Calculated properties

* boron trioxide (B$_2$O$_3$) in P1, #1: r2SCAN meta-GGA ρ$_{calc}$ 1.71 g/cm3, energy relative to the most stable decomposition products 38 meV/atom, cohesive energy 6.69 eV per atom; vs experiment: B2O3 (amorphous, vitreous): density 1.81 g/cm³; B2O3 (hexagonal, P3121): cohesive energy 6.4718 eV per atom (0 K)
* AgBaKGeTe$_4$ in I222, #23: r2SCAN+rVV10 energy relative to the most stable decomposition products 36 meV/atom
* La$_5$BaSb$_2$Te$_4$ in P4/mmm, #123: r2SCAN+rVV10 B$_0$ 54 GPa
* Co$_3$MnNbSi(01-15) slab in R3m, #160: r2SCAN meta-GGA γ$_{surf}$ 2.55 J/m^2